Task: estimate the TPSS result for PbCrO3 [Pm-3m] (remark: not the ground state).
Answer: calculated bandgap 0.00 eV

Q: What does rSCAN give for ZrTi2PtSi4 [Pm]?
A: The calculated bandgap is 0.00 eV.